MgSiO3 (magnesium metasilicate) (Ibam) | DFT-PBEsol | E_f: -2.8 eV per atom [lab value: MgSiO3 (enstatite, Pbca): formation enthalpy -1545 kJ/mol (298 K)]
Mo2TiWTe8 (Pmm2) | DFT-PBEsol | electronic DOS in a window of about ±0.4 eV centered on the Fermi energy: 0.473 states/eV per atom
ZnPtZr (Cmcm) | DFT-r2SCAN | crystallographic density Dx: 11.20 g/cm^3 | average nearest-neighbor distance ⟨dNN⟩: 2.708 Å | a: 4.316 Å | unit-cell edge length c: 5.288 Å | average Zr-site bond length (15 nearest neighbors): 3.107 Å
Ga2NP (Pmm2) | DFT-PBEsol | volume per atom: 15 Å³/atom